First-principles data

Task: estimate the optB88-vdW//rev-vdW-DF2 result for the reaction Mo(s) + MoBr4(g) → 2 MoBr2(s) (remark: this method missed its lab check, putting depositions too far uphill).
Answer: electronic energy of reaction -2.76 eV, free energy of reaction, ΔGr, at 200 °C and a partial pressure of 1 bar for each gas -1.55 eV, free energy of reaction, ΔGr, at 300 °C and a partial pressure of 1 bar for each gas -1.31 eV and free energy of reaction, ΔGr, at 400 °C and a partial pressure of 1 bar for each gas -1.08 eV

Q: What does RPBE//rev-vdW-DF2 give for the reaction MoO2Cl2(g) + 3/8 (CH3)2NNH2(g) → Mo(s) + 3/4 CO2(g) + 3/8 N2(g) + 2 HCl(g) + 1/2 H2O(g) (remark: this method missed its lab check, putting depositions too far uphill)?
A: The electronic energy of reaction is 1.39 eV, the free energy of reaction, ΔGr, at 200 °C and a partial pressure of 1 bar for each gas is -0.21 eV, the free energy of reaction, ΔGr, at 300 °C and a partial pressure of 1 bar for each gas is -0.50 eV and the free energy of reaction, ΔGr, at 400 °C and a partial pressure of 1 bar for each gas is -0.79 eV.